La3Rh2PtSn3(10-10) slab (space group P-62m), thickness t = 19.4 Å; vdW-DF2; calculated energy band gap: 0.00 eV
Ti2Pt2In(100) slab (space group P4/mbm), thickness t = 3.7 Å; r²SCAN+SOC; electron work function: 4.32 eV
Hf4ZnN2S (space group P-6m2), neutral N interstitial, 32-atom cell; HSE06; near-Fermi-level density of states (DOS, window half-width ≈ 0.4 eV): 0.223 states/eV per atom
La2Rh3Al (space group R-3m), neutral Al-on-Rh antisite, 24-site supercell; r2SCAN; near-Fermi-level density of states (DOS, window half-width ≈ 0.4 eV): 0.501 states/eV per atom
MgCu4P2, thin film exposing the (001) face, ≈9-Å-thick layer with the outermost Mg substituted by Hg, indices in the ordered crystal's lattice basis; PBEsol; mean nearest-neighbor separation: 2.297 Å; thickness between the outermost atoms: 8.428 Å; distance from a substituted site to the nearest host atom in the film: 2.481 Å
Hf2N2O (space group C2/m), (100) surface, 17.7 Å film; HSEsol; ionisation energy: 5.60 eV
Cd2HgSe2Te (space group Cm), Cl replacing Se (next to 2 Cd and 2 Hg), substituted fraction x = 1/12; r2SCAN; substitutional energy: -0.02 eV
LaYAsSb(11-20) slab (space group R3m), thickness t = 8.6 Å; r²SCAN+SOC; ionisation energy: 3.77 eV
Rb3NiO2(100) slab (space group P42/mnm), thickness t = 9.3 Å; HSE06 (remark: doubtful); electron affinity: 1.21 eV
Cr3Si-type V3Ni, Mn replacing Ni, substituted fraction x = 1/8; HSE06; substitutional energy: 1.35 eV
chalcopyrite ZnSiSb2, Se replacing Sb, substituted fraction x = 1/32; r2SCAN; unit cell dimension a: 6.053 Å; lattice parameter c: 11.96 Å; average bond length at the dopant site (4 nearest neighbors): 2.561 Å; volumetric strain based on volume per atom: -0.255 %
Ta3Mo2 (space group I4/mmm); r2SCAN; near-Fermi-level density of states (DOS, window half-width ≈ 0.4 eV): 0.862 states/eV per atom